Computed values

| Compound | Symmetry | Theory | Remark | Hole mass (harmonic mean over directions) [m_e] |
|---|---|---|---|---|
| AuPS₂ | Pm | PBEsol+D3 | - | 0.841 |
| NaAg₂AlF₆ | Fm-3m | HSE06 | doubtful | 3.546 |
| Cs₂AgIrCl₆ | Fm-3m | SCAN | - | 2.739 |
| Ga₂Si₄O₁₁ | P-1 | HSE06+D3 | doubtful | 4.665 |